Computed values

According to GGA-PBEsol, Mg2Pt2ZnIn in P-4m2 (at 2 GPa) has an electronic DOS in a window of about ±0.2 eV centered on the Fermi energy of 0.409 states/eV per atom.
According to r²SCAN, Co2Pt2PdNi in No. 99 has an electronic DOS in a window of about ±0.2 eV centered on the Fermi energy of 0.927 states/eV per atom, a spin polarization around the Fermi energy of -67.16 % and a largest local spin magnetic moment μ_spin of 2.146 Bohr magnetons.